Within DFT-r2SCAN, Zr$_4$Sb$_2$AsP (P$\bar{3}$m1, No. 164) is found to have an average DOS within approximately ±0.2 eV of the Fermi level of 0.239 states/eV per atom.
The (100) surface of Zr5TiC6 (C2/m) (13.8 Å film) was studied in DFT-PBEsol, where its average DOS within approximately ±0.2 eV of the Fermi level equals 0.138 states/eV per atom.
Within DFT-HSE06, a (110) film of NbNi2Sn (about 11 Å thick, with Pb for the outermost Sn) is found to have an average DOS within approximately ±0.2 eV of the Fermi level of 0.347 states/eV per atom.
A (1 0 0)-oriented surface of Ti$_2$PdSi$_2$ (P4/mbm, No. 127) (12.4 Å film) was studied in MS-B86bl, where its average DOS within approximately ±0.2 eV of the Fermi level equals 0.658 states/eV per atom.
Within DFT-r2SCAN, a (1 0 0)-oriented surface of LaPtGa$_3$ (I4mm, No. 107) (4.3 Å film) is found to have an average DOS within approximately ±0.2 eV of the Fermi level of 0.871 states/eV per atom.
A (0001)-oriented surface of Pd$_3$Ni (P6$_3$/mmc, No. 194) (4.4 Å film) was studied in DFT (LDA), where its average DOS within approximately ±0.2 eV of the Fermi level equals 1.899 states/eV per atom, its near-E$_F$ spin polarization equals -70.69 % and its max. atomic spin moment m$_s$ equals 1.008 Bohr magnetons.
A (1 1 0)-oriented surface of CuSnSb$_2$ (I$\bar{4}$2d, No. 122) (4.3 Å film) was studied in DFT-PBEsol (remark: doubtful), where its average DOS within approximately ±0.2 eV of the Fermi level equals 0.676 states/eV per atom.
Within DFT-HSE06, Ag$_3$Cu$_4$ (Cm, No. 8) is found to have an average DOS within approximately ±0.2 eV of the Fermi level of 0.252 states/eV per atom.